Calculated properties

Task: estimate the DFT (r2SCAN) result for trigonal Sc6Hf2N7 in P-3m1, #164.
Answer: density 6.59 g/cm³, energy above competing phases 31 meV/atom, cohesive energy 6.71 eV/atom and states at Fermi level 0.17 per eV per atom

Task: estimate the DFT (r2SCAN) result for tetragonal Hf2MnCo5B2 in P4/mbm, #127.
Answer: volume 11.3 Å³/atom

Task: estimate the hybrid DFT (HSE06) result for monoclinic Ba2HgTeO6 in C2/m, #12.
Answer: theoretical band gap 2.08 eV

Task: estimate the r2SCAN, with a whole hole result for monoclinic K16CoMo7O32 in Pm, #6 (element: Co, hole: whole).
Answer: first inflection of the Co K edge with a whole hole 7718.8 eV, first peak of the Co K edge with a whole hole 7719.4 eV, cross-section at the first peak of the Co K edge with a whole hole 0.0234 Mb and tallest peak of the Co K edge with a whole hole 7747.3 eV

Task: estimate the r2SCAN+U result for a (110) slab of triclinic Al3VO6 in P-1, #2.
Answer: surface energy 1.70 J/m2

Q: What does DFT (r2SCAN) give for rhombohedral Ni3Al5S in R-3m, #166?
A: The volume is 15.1 Å³/atom.

Task: estimate the DFT (r2SCAN) result for the (105) surface of ThCr2Si2-type LuIr2Si2 in I4/mmm.
Answer: work function 4.02 eV

Task: estimate the r2SCAN+D4 result for orthorhombic BiSbO3 in Pnma, #62.
Answer: shear modulus 17 GPa and Young's modulus 44 GPa

Task: estimate the r2SCAN+rVV10 result for trigonal MgAl2ON2HF in P-3m1, #164.
Answer: formation energy -2.13 eV/atom

Task: estimate the hybrid DFT (HSE06) result for rhombohedral Ba8Ta16O24(PTeO3)(PO4)15 in R3, #146.
Answer: theoretical band gap with spin-orbit coupling 2.69 eV

Task: estimate the r2SCAN+rVV10 result for rhombohedral KBa3Cu3P3 in R3m, #160.
Answer: exfoliation energy 32.7 meV/Å² and exfoliation energy without the dispersion term 25.8 meV/Å²

Task: estimate the DFT (r2SCAN) result for a (001) slab of orthorhombic YPt4Cu6Au2 in Immm, #71.
Answer: surface energy 1.44 J/m2

Q: What does DFT (r2SCAN) give for monoclinic Sr3RhSn3 in C2/m, #12?
A: The magnetic moment is 0.00 μB/atom.

Q: What does RPBE against the same mixture relaxed again give for hexagonal Hf5Si3 in P6_3/mcm, #193 (compare: mixture)?
A: The energy in RPBE above the mixture of its competing phases is 35 meV per atom.

Q: What does r2SCAN+rVV10 give for a (11-22) slab of hexagonal AuHg2 in P6_3/mmc, #194 (another cut) (remark: perhaps lowered by a distortion)?
A: The surface energy is 0.51 J/m2.

Q: What does DFT (r2SCAN) give for tetragonal Ni2CoGa in I4/mmm, #139?
A: The density is 9.11 g/cm³, the energy above competing phases is 66 meV/atom, the cohesive energy is 4.40 eV/atom and the states at Fermi level is 0.37 per eV per atom.